DFT results

With AM05, we obtain for Sc4CuAu3 in Im-3m a calculated band gap of 0.0 eV.